{"compound": "Cu3O2", "space_group": "R-3m, rhombohedral", "method": "DFT (r2SCAN)", "remark": "metallic, and in good metals electrons carry most of the heat", "K/G": 4.54, "longitudinal acoustic velocity [km/s]": 3.51, "transverse wave speed cT [km/s]": 1.45, "mean sound speed [km/s]": 1.64, "T_Debye [K]": 210, "minimum phonon thermal conductivity [W/mK]": 0.66}
{"compound": "C10H12IN3O6S", "space_group": "P2_1/m, monoclinic", "method": "r2SCAN+rVV10 shifted to the HSE06 gap", "static refractive index n(0)": 1.85, "optical permittivity ε_opt": 3.41, "optical constant n at 589 nm": 1.93, "zero-frequency electronic birefringence Δn(0)": 0.416, "birefringence at a wavelength of 589 nm": 0.513, "Abbe number (νd)": 12}
{"compound": "Ca3AsP", "space_group": "C2/c, monoclinic", "method": "r2SCAN+rVV10", "average net Bader charge per Ca atom [e]": 1.41, "average net Bader charge per As atom [e]": -2.09, "average net Bader charge per P atom [e]": -2.13}
{"compound": "Ba2SiAs3", "space_group": "Cmce, orthorhombic", "method": "r2SCAN+rVV10", "DOS at EF [per eV per atom]": 0.34}
{"compound": "Na2CeNpCl8", "space_group": "P-1, triclinic", "method": "r2SCAN+U", "conduction-band density-of-states effective mass [m_e]": 11, "300 K effective density of conduction-band states NC [per cm³]": 8.7e+20, "separation between the lowest conduction band and the next one of the same spin [eV]": 0.00, "separation between the spin-up and spin-down conduction band minima [eV]": 0.86, "hole mass [m_e]": 42, "mh* (DOS) [m_e]": 11}
{"compound": "MgNiPdSn", "space_group": "F-43m", "system": "119Sn Mössbauer spectrum", "method": "DFT (r2SCAN)", "δ(Sn) relative to CaSnO3 or SnO2 [mm/s]": 1.35, "Mössbauer quadrupole splitting of tin [mm/s]": 0.00}
{"compound": "YbRhCu", "space_group": "Imma", "method": "DFT (r2SCAN)", "net spin moment [μB/atom]": 0.0}
{"compound": "Cd(SH)I", "space_group": "Pmn21", "method": "r2SCAN+rVV10", "mean Cd Bader volume [Å3]": 18.2, "mean H Bader volume [Å3]": 5.9, "mean S Bader volume [Å3]": 27.6, "mean I Bader volume [Å3]": 42.1}
{"compound": "BaRh4Ge6", "space_group": "I-42m, tetragonal", "method": "DFT (r2SCAN)", "average net Bader charge per Ba atom [e]": 1.21, "average net Bader charge per Rh atom [e]": -0.58, "average net Bader charge per Ge atom [e]": 0.19}
{"compound": "TiRhCuAl", "space_group": "F-43m", "method": "DFT (r2SCAN)", "ΔHf [eV atom⁻¹]": -0.7}
{"compound": "Zr2Fe5SiB2", "space_group": "Pm, monoclinic", "method": "DFT (r2SCAN)", "ΔHf [eV atom⁻¹]": -0.3}
{"compound": "BeZnSi2P4", "space_group": "I-4, tetragonal", "method": "r2SCAN + spin-orbit coupling", "r²SCAN bandgap including SOC [eV]": 1.54}